{"compound": "pristine molybdenum (110) substrate", "system": "surface Mo atom (bonded to H and 10 Mo; level with the adsorbate-free surface's top heavy atom; one of 2 alike) beside reacted SiH3Cl (split into SiH2 (on Mo), H (on Mo) and Cl (on Mo)), surface coverage 0.89 nm⁻²", "method": "r²SCAN+rVV10", "remark": "other products may be lower", "internuclear distance of the molybdenum-hydrogen bond [Å]": 1.91, "min. Mo-Mo bond distance [Å]": 2.65, "maximum bond distance r_max(Mo–Mo) [Å]": 3.15}
{"compound": "m-hafnium oxide", "system": "Lu-on-Hf substitution complexed with the O vacancy, charge 0, spin 1/2, on the O site with 3 Hf at a mean 2.08 Å, about C1 symmetry, nucleus: O with 2 Hf at 2.02 to 2.04 Å and 1 Lu at 2.21 Å, 3.67 Å from the atom with the most spin", "method": "DD-PBE0 on HSE06 geometries", "isotropic part of the ¹⁷O hyperfine tensor [MHz]": -8.42, "¹⁷O anisotropic hfi parameter (A∥ − a)/2 [MHz]": -2.16, "quadrupolar coupling constant χ of oxygen-17 [MHz]": 1.18, "Voronoi atomic spin population ρ [electrons]": 0.032}
{"compound": "sphalerite-type AlN with Ga and Lu occupying 16.7% and 16.7% of the cation sublattice, respectively", "system": "unstressed, disorder represented by a single Al32Ga8Lu8N48 quasirandom cell", "method": "r2SCAN meta-GGA", "remark": "not checked against measurements", "lattice constant a [Å]": 4.513}
{"compound": "H interstitial in amorphous In-Zn-O (In:Zn = 1:2)", "method": "HSE06 hybrid DFT", "remark": "a learned potential made the glass; the activation energy is too high, to judge by measurements", "standard deviation over samples of the barrier to long-range migration out of the deepest site, charge state +1 [eV]": 0.15}
{"compound": "CH3 adsorbed on (100)-oriented, Co/Si-terminated CoSi after predeposition of 20.5 Co atoms per nm²", "system": "surface cell area 1.17 nm²", "method": "optB88-vdW//rev-vdW-DF2", "remark": "the same calculation in rev-vdW-DF2 missed its lab check on clean surfaces", "Ead (negative = bound) [eV]": -2.27, "ΔΔE_ads vs. clean surface (positive = weaker binding) [eV]": -0.04}
{"compound": "(2×1)-reconstructed Si0.5Ge0.5(100) with each dimer atom capped by a single H", "system": "Mg atom (in C5H5Mg; bonded to 5 C, and to Si of the surface) of the adsorbed product of the step Si-H* + MgCp2 → Si-Mg(C5H5)* + CpH, surface coverage 0.82 nm⁻²", "method": "PBEsol ΔSCF on r²SCAN+rVV10 geometries", "remark": "not checked against measurements; one random arrangement of the alloy; the product may have lower forms", "Mg 2p3/2 core-level binding-energy shift relative to Mg with 10 C neighbours in gaseous bis(cyclopentadienyl)magnesium [eV]": -1.37}
{"compound": "NiSi2", "space_group": "Fm-3m", "system": "Cr migration by the vacancy mechanism, on Ni's site, paired with a vacancy of Ni", "method": "r2SCAN meta-GGA", "remark": "not checked against measurements", "solute–vacancy binding enthalpy at 0 K (positive when the pair is bound) [eV]": 0.06}
{"compound": "bare Cu(111)", "system": "O atom (bonded to C and Si, and to Cu of the surface; one of 2 alike) of intact adsorbed SiMe2(OMe)2, coverage 1.14 per nm²", "method": "RPBE ΔSCF on r²SCAN+rVV10 geometries", "remark": "not checked against measurements; the hole is probably overscreened in this small cell", "core-level O 1s binding-energy shift (relative to O bonded to C and Si in gaseous SiMe2(OMe)2, after adding the adsorbate-free surface's work function) [eV]": -0.20}
{"compound": "N on Si's site near the interface of nitrided SiO2 on Si(001)", "system": "7.6 Å into the Si from interface 1", "method": "r2SCAN meta-GGA", "remark": "one site in one model; shallow levels aren't counted", "ground-state charge state in the p-type limit (EF at the Si VBM) [e]": 1, "defect charge state with the Fermi level at the Si conduction band edge [e]": -1}
{"compound": "amorphous In-Ga-Zn oxide (In:Ga:Zn = 1:2:1)", "system": "O atom (bonded to 2 Ga and 1 Zn; 2.58 Å from the defect) at interstitial H (charge -1; as H on metal; nearest metals Ga at 1.6 Å, Ga at 2.7 Å, Zn at 2.7 Å, Zn at 3.0 Å and Zn at 3.3 Å)", "method": "r2SCAN meta-GGA", "remark": "not checked against measurements; a learned potential made the glass; usually not the lowest form at this charge; without the cell's charged background, about 0.2 eV higher per unit of positive charge; with the core hole its sign may differ", "initial-state O 1s binding energy relative to the average for oxygen in the defect-free film [eV]": -0.52, "initial-state ΔBE(O 1s) vs. the same atom without the defect [eV]": -0.68}
{"compound": "wurtzite AlN", "space_group": "P63mc", "system": "Be on Al's site next to interstitial H, net spin 1 μB at charge -1 and 0 μB at charge -2", "method": "HISS", "remark": "one charge is never the lowest (negative U); the pair isn't bound at some charges; such values missed their lab check", "Franck–Condon shift dFC in charge state -1, from the geometry of charge state -2 [eV]": 1.42, "Huang–Rhys factor on the q = -1 potential energy surface, starting from the q = -2 structure": 20, "effective phonon energy ħΩ in charge state -1, along the -1/-2 configuration coordinate [meV]": 68, "Franck–Condon shift dFC in charge state -2, from the geometry of charge state -1 [eV]": 1.79, "Huang–Rhys factor on the q = -2 potential energy surface, starting from the q = -1 structure": 22, "effective phonon energy ħΩ in charge state -2, along the -1/-2 configuration coordinate [meV]": 79}
{"compound": "β-Si3N4(0001) (NH2: 6.0 nm⁻², NH: 6.0 nm⁻²)", "system": "band of the Si-N stretch of NH2 bonded to Si (one mode per cell) at the reacting site before the step N-MoCl4* + NH3 → N-MoCl3(NH2)* + HCl (earlier: MoCl5 binds at N-H and loses Cl as HCl; one surface proton had also moved), cell area 1.5 nm²", "method": "r²SCAN+rVV10", "remark": "not checked against measurements", "out-of-plane IR intensity per cell [km/mol]": 11}
{"compound": "solution-phase reaction HF + Hf(OH)(OSiH3)3 → SiH3(OH) + HfF(OH)(OSiH3)2 (solvent: water)", "system": "un-ionized molecules at 1 M in pure water, without explicit solvation", "method": "PBE0-D3(BJ)/SMD//B3LYP-D4", "remark": "checked against only a few measurements; the continuum hydrates HF too weakly", "Gibbs free energy change for the reaction at 25 °C [kJ mol⁻¹]": -33.9}
{"compound": "gallium nitride", "system": "Ag-on-Ga substitution, charge 0, spin 1, about Cs symmetry, nucleus: N with 3 Ga at 1.93 to 1.95 Å and 1 Ag at 2.18 Å, with the most spin, mean of 2 alike", "method": "HSE06 hybrid DFT", "a_iso(¹⁴N) [MHz]": 15.0, "¹⁴N dipolar HFCC A_dip (A∥ = A_iso + 2A_dip) [MHz]": 11.4, "¹⁴N NQCC [MHz]": 2.77, "ηQ": 0.10, "Voronoi atomic spin population ρ [electrons]": 0.478, "local s-channel spin population (PAW-sphere projection) [electrons]": 0.017}
{"compound": "pristine tungsten (110) substrate", "system": "Si atom (bonded to 3 Cl and Si; one of 2 alike) of intact adsorbed Si2Cl6, surface coverage 0.88 nm⁻²", "method": "r²SCAN on r²SCAN+rVV10 geometries", "remark": "at best metastable, as a reacted form is lower", "Bader charge on Si in the ground state [e]": 2.11, "Bader charge of Si with the core hole (hole charge included) [e]": 0.98, "core-hole-induced increase in the adsorbate's Bader electron count (overestimates CT)": 0.99}
{"compound": "α-alumina", "system": "Hf-on-Al substitution complexed with the Al vacancy, charge +1, spin 3/2, about C1 symmetry, nucleus: O with 4 Al at 1.88 to 2.05 Å, 5.12 Å from the atom with the most spin", "method": "r²SCAN on HSE06 geometries", "remark": "the ground state is unsure", "quadrupolar coupling constant χ of oxygen-17 [MHz]": -1.72, "Voronoi atomic spin population ρ [electrons]": 0.210}
{"compound": "an α-In2Se3-type monolayer of GaInS2Se (S-Ga-Se-In-S from the bottom)", "system": "the polar form is the one with its fourfold metal below, in a form with the polarity reversed, on its own relaxed lattice", "method": "DFT (PBEsol)", "remark": "not checked against measurements", "ΔE_tot w.r.t. the polar polymorph [meV per 5-atom cell]": 300.76}
{"compound": "Li and Ta co-doped wurtzite GaN (16.7% and 16.7% of cation sites, respectively)", "system": "unstressed, disorder represented by a single Ga32Li8Ta8N48 quasirandom cell", "method": "HSE06 on r²SCAN+rVV10 geometries", "remark": "this method missed its lab check", "calculated Eg (counting any defect levels) [eV]": 1.4}
{"compound": "clean h-La2O3(0001) surface", "system": "Xe atom (bonded to La of the surface) of reacted XeF2 (split into Xe (on La) and 2 × F (on La)), surface coverage 0.83 nm⁻²", "method": "r²SCAN ΔSCF on r²SCAN+rVV10 geometries", "remark": "its lab check passed, but had no case like this; other products may be lower; a little less sure, as it converged slowly", "binding energy Eb of the xenon 3d5/2 level with respect to the vacuum level of the surface without adsorbates (calibrated to one measured line) [eV]": 676.07}
{"compound": "surface reaction MoCl(a) → Mo(a) + Cl(a) over Si-terminated Mo3Si(110) precovered by Si at 5.9 per nm²", "system": "surface cell area 1.35 nm²", "method": "optB88-vdW//rev-vdW-DF2", "remark": "the same calculation in rev-vdW-DF2 missed its lab check on clean surfaces' barriers; the surface itself rearranges; the products may have a lower form, or attract; the top lies below the separated reactants or products", "reverse activation barrier from the separately adsorbed products [eV]": -0.04}
{"compound": "tetragonal (P42/nmc) Hf0.5Zr0.5O2 with Er on 6.25% of the cation sites and compensating vacancies on 1.56% of the O sites", "system": "clamped to the polar phase's (111) plane at +2% biaxial strain, in its own lowest orientation, one quasi-random Hf15Zr15Er2O63 cell", "method": "DFT (PBEsol)", "remark": "the same calculation in r2SCAN+rVV10 missed its lab check; the tetragonal cell is distorted, and is tetragonal only on average", "energy relative to the polar orthorhombic Pca2_1 film [meV per formula unit]": 5.4}
{"compound": "amorphous SiOCN with 11% H and one added Zn atom", "system": "total cell charge 0, mean over cells of the lowest-energy site", "method": "DD-PBE0 on r²SCAN geometries", "remark": "not checked against measurements; the glass is a bond-switching model", "solution energy with a gas-phase Zn atom as reference [eV]": -0.77}
{"compound": "silanol-terminated SiO2 (α-cristobalite, (101) face) with 4.9 single ≡Si–OH sites per nm²", "system": "C atom (in C9H17N2O3Ti; bonded to H and 2 C; C-C 1.34 to 1.49 Å) of the adsorbed product of the step O-Ti(C5H5)(NMe2)2* + O3 → O-Ti(NMe2)2(C5H5O3)* (earlier: TiCp(NMe2)3 binds at O-H and loses NMe2 as HNMe2), surface coverage 0.61 nm⁻²", "method": "r²SCAN ΔSCF on r²SCAN+rVV10 geometries", "remark": "not checked against measurements; the product may have lower forms", "core-level C 1s binding-energy shift (relative to C bonded to H, 2 C and Ti in gaseous TiCp(NMe2)3) [eV]": -0.07, "initial-state part of the C 1s shift (relative to C bonded to H, 2 C and Ti in gaseous TiCp(NMe2)3) [eV]": 0.48, "final-state (screening) part of the C 1s shift (relative to C bonded to H, 2 C and Ti in gaseous TiCp(NMe2)3) [eV]": -0.55}
{"compound": "one Ga atom on free-standing monolayer 1T-HfSe2 with two Se vacancies, one in each face and as close as they can be", "method": "RPBE on r²SCAN+rVV10 geometries", "remark": "the same calculation in r2SCAN+rVV10 missed its lab check; the empty opening is metastable", "binding energy at the most stable site, relative to the free atom (positive = bound) [eV]": 1.89, "energy change from an adatom on the pristine sheet to the most stable site [eV]": -0.11}